{"formula": "rutile SnO2, clean (110) surface", "case": "ordered monolayer of the phosphonic acid C2H7O3P (R-PO(OH)2 → RPO3H* + H*, R = ethyl, H* on a surface anion)", "xc": "r2SCAN+rVV10 on rev-vdW-DF2 geometries", "remark": "this kind of calculation missed its lab check; sensitive to the slab's thickness; at one density or more, not every molecule is bonded to the surface; at one density or more, a proton has passed between the heads, so the equation gives their average form; at one density or more, protons moved, so the layer isn't quite the equation's product", "grafting density σ with minimum energy per molecule (σ = 2.33, 3.11 or 4.66) [molecules/nm²]": 2.33}